## ordered Cd0.75Zn0.25S (P3m1)
GLLB-SC results
calculated band gap: 2.6 eV

## HfTi2VO8 (Cmmm), under biaxial strain of +1.6% in the (010) plane
LDA results
calculated band gap: 0.0 eV

## wurtzite cadmium(II) sulfide, under biaxial strain of +1.2% in the (0001) plane
PBEsol results
calculated band gap: 1.1 eV
measured: unstrained CdS (P63mc): band gap = 2.4 eV (bulk)

## Y2AuAlTe5 (P3m1), under biaxial strain of +0.8% in the (10-10) plane
rev-vdW-DF2 results
calculated band gap: 0.0 eV